We ran r²SCAN+rVV10 on a freestanding (110)-oriented Hf0.5Zr0.5O2 thin film 8 cation layers thick, cut from the ferroelectric orthorhombic Pca2_1 phase (4 H2O adsorbed for every 37 Å² of each face, alternately stacked Hf and Zr planes, polar direction parallel to c) (remark: not checked against measurements; some molecules are loosely bound and turn easily; sensitive to the arrangement of H; the k-mesh can miss a band edge) and found that its ionization energy averaged over both surfaces is 6.83 eV, its electron affinity E_vac − EC (avg. of both sides) is 2.12 eV and its calculated VBM–CBM gap (counting any surface states) is 4.70 eV.
We ran r²SCAN + a Boltzmann size-effect model on Ta3B2 [P4/mbm] ((100) top surface, current in that plane and perpendicular to [001], single crystal with fully diffuse surfaces) (remark: not checked against measurements; its bulk resistivity comes from a calculation that missed its lab check) and found that its resistivity of a 5 nm wide square wire at 295 K is 58.1 μΩ-cm, its resistivity of a 10 nm wide square wire at 295 K is 34.4 μΩ-cm and its resistivity of a 20 nm wide square wire at 295 K is 22.3 μΩ-cm.
When polar orthorhombic (Pca21) HfO2 with In on 3.12% of the cation sites and Ta on 3.12% of the cation sites (stress-free, one quasi-random Hf30InTaO64 cell, uniform polarization reversal with the polar and spacer layers swapping roles) is calculated with GGA-PBEsol (remark: the same calculation in r2SCAN+rVV10 missed its lab check; real films switch at far lower fields), the intrinsic coercive field for forward switching, from the steepest slope of the energy path is 15.0 MV/cm and the backward-switching intrinsic Ec, from the steepest gradient of the energy–polarization path is 15.1 MV/cm.
When a surface O atom (bonded to 3 Zr; 1.8 Å below the surface's top heavy atom; one of 4 alike) of ZrO2(001) (monoclinic, fluorinated, bridging F: 7.5 nm⁻²) is calculated with r²SCAN on r²SCAN+rVV10 geometries, the net Bader charge of the oxygen atom in the ground state is -1.32 e and the final-state Bader charge of O, including the core-hole charge is -0.81 e.
When Ga adatom on free-standing 1H-WS2 monolayer with a WS_6 vacancy, one W removed with all six nearest S (adsorption minimum, periodically repeated 74-atom sheet) is calculated with HSE06+rVV10 on r²SCAN+rVV10 geometries, the highest occupied level relative to vacuum on the atom side is -6.05 eV and the LUMO energy referenced to vacuum at the atom-bearing face is -5.28 eV.
We ran r²SCAN on Fd-3m Ge_(1−x)P_x with x = 0.781% (3.4×10²⁰ substitutional P atoms per cm³) (non-SOC calculation, ordered array of neutral impurities, host at its undoped r2SCAN lattice constants, conduction band edge defined at L) (remark: the same calculation in HSE06 missed its lab check; the band edge that is followed isn't the host's outermost in this method) and found that its calculated dopant-induced band-gap change ΔEg between host-derived band edges is -0.026 eV.
We ran r²SCAN on Cu [Fm-3m] (in shear on (110) along [1-10], other stresses relaxed) and found that its ΔV/V0 at shear strain γ = 1.4% is 0.0 %, its ΔV/V0 at shear strain γ = 3.5% is 0.0 %, its ΔV/V0 at shear strain γ = 7% is 0.1 %, its ΔV/V0 at shear strain γ = 10.5% is 0.2 %, its ΔV/V0 at shear strain γ = 12.2% is 0.2 % and its ΔV/V0 at shear strain γ = 14% is 0.3 %.
We ran r²SCAN+rVV10 on a boron atom occupying a tellurium lattice site in rhombohedral bismuth(III) telluride [R-3m] (Wyckoff position 6c, coordinated by 3 Bi and 2 Te at 3.36 Å on average) and found that its unpaired-electron count n_unp at a net charge of +3 is 0.0, its unpaired-electron count n_unp at a net charge of -1 is 0.0, its unpaired-electron count n_unp at a net charge of -2 is 1 and its local magnetic moment on the B atom in charge state -2, within its PAW sphere is 0.29 Bohr magnetons.
We ran r²SCAN on hydrogen at an interstitial site in CuAu-I ordered GaInAs2 [P-4m2] (In and Ga in alternate (001) planes (the real alloy is mostly random), charge +1, atom: In with 4 As at 2.61 to 2.65 Å, 4.2 Å from the defect) and found that its net Bader charge on In in the ground state is 0.71 e and its In Bader charge variation ΔQ with respect to the perfect lattice is 0.00 e.
When amorphous W5Si3 (melt-quenched) is calculated with r²SCAN on PBEsol geometries (remark: a learned potential made the glass), the DOS at EF is 0.51 states/(eV atom) and the energy above the I4/mcm crystal is 0.308 eV/atom.
We ran RPBE//rev-vdW-DF2 on the surface reaction CHNH2_ads → NH2_ads + CH_ads over Ru(0001) (remark: not checked against measurements) and found that its ΔE_rxn (species adsorbed separately) is -0.70 eV.
When H-doped SnO2 (P42/mnm, 2.08% of O sites substituted, 1.1×10²¹ cm⁻³) (periodic charge-neutral doping, pristine r2SCAN lattice constants, SOC not included) is calculated with r²SCAN (remark: the same calculation in HSE06 missed its lab check), the electron effective mass from the plasma frequency is 0.555 m_e and the intraband plasma frequency is 1.69 eV.